DFT results

Crystal & Space group & System & Theory & Remark & Result \\
\hline
Ir2Pt & P-3m1 & Pd substituting for Pt, 1 in 9 & PBEsol & - & substitution energy E_sub -0.01 eV \\
Hf3S2Te4 & No. 156 & - & rVV10 & doubtful & average DOS within approximately ±0.4 eV of the Fermi level 0.236 states/eV per atom \\